Calculated properties

compound, symmetry, system, method, remark, largest spin moment on one atom [μB]
orthorhombic Ca3Mn2O7, "Cmc2_1, no. 36", -, LDA, not the ground state, 2.559
NaFeGe2O6, "C2/c, no. 15", "(001) face, 5.3 Å film", r2SCAN, not the ground state, 3.867
CuSiO3 (copper metasilicate), "Pmma, no. 51", -, SCAN+rVV10, not the ground state, 0.719
Ca3CrN3, "Cmcm, no. 63", "(001) face, 10.0 Å film", HSE06, -, 0.880
Ba3FeO4, "R-3c, no. 167", -, r2SCAN, -, 3.213
Mg15ReP8N24, P1, -, r2SCAN, -, 1.494
Ba2UCoO6, "Fm-3m, no. 225", -, PBEsol+U, -, 2.501
Sc2Ag6As4O15N, "Cm, no. 8", -, LDA, -, 0.786
Sr2Ru3O8, C2/m, "(110) surface, 10.8 Å film", HSE06, -, 1.327
TiAl2Cl8, "C2/c, no. 15", -, r2SCAN+D3(BJ), -, 1.641
CsCaMnCl6, "C2, no. 5", "(100) face, 13.8 Å film", PBEsol, -, 3.559
trirutile-type nickel tantalate, -, "(100) face, 9.5 Å film", HLE16, -, 1.513